compound; system; method; remark; ¹⁷O NMR quadrupolar coupling parameter C_Q [MHz]
a-InGaZnO4 (cooling rate 3 K/ps); "O atom (bonded to 1 In and 3 Zn; 3.66 Å from the defect) at an O vacancy (charge +2; the missing O was bonded to 2 Ga and 2 Zn; nearest metals Ga at 2.1 Å, Zn at 2.2 Å, Zn at 2.3 Å, Ga at 2.3 Å and In at 3.4 Å)"; LAK on r²SCAN geometries; "such values missed their lab check; a learned potential made the glass"; 1.25